Computed values

Formula	Symmetry	System	Method	Remark	Result
Cl/c-TaN(100) (cubic phase) with 15.6 Cl atoms nm⁻² adsorbed on the originally clean surface	-	removal of one surface atom as TaCl(g), 0.77 nm² surface cell	rev-vdW-DF2//r2SCAN+rVV10	not checked against measurements; a rebuilt layer, which a real surface needn't reach; an upper bound; r2SCAN+rVV10's magnetism here may be an artefact; the slab may be too thin; the starting surface has a lower form	energy required for removal at the least strongly held site found, any ligands being taken from the surface 8.10 eV
Mo2CoB2	Immm	-	r2SCAN + Boltzmann transport	this method missed its lab check	a-axis electron mean free path at 295 K, ρλ/ρ_ph 5.07 nm; EMFP at 295 K, ∥ b (ρλ product / phonon-limited resistivity) 5.37 nm; electron mean free path λ along c at 295 K, from the ρλ product and the phonon-limited resistivity 5.17 nm; a-axis electron mean free path at 295 K (current-weighted average) 5.40 nm; current-weighted electron mean free path along the b axis at 295 K 5.84 nm; λ_e along c (current-weighted, T = 295 K) 5.54 nm
2-atom rhodium nucleus on the clean RuO2(110) surface	-	lowest total energy among the structures sampled, no cluster-surface reaction	r2SCAN+rVV10	this method missed its lab check; the slab's magnetism may be an artefact	energy per atom to break the cluster up completely into isolated adatoms on the surface 0.47 eV; ΔE for detaching one adatom to infinite separation on the surface 0.93 eV; formation energy per atom relative to the bulk metal 2.08 eV; binding energy per atom relative to free atoms (positive = bound) 3.71 eV
rutile-based superlattice of TiO2 and SnO2 layered parallel to the (001) plane	-	alternating 2 and 1 cation planes, zero stress	r2SCAN+rVV10	not checked against measurements; the rutile cell can't hold a distortion that may lower it	energy with respect to 0.667 rutile TiO2 + 0.333 rutile SnO2 87.7 meV per formula unit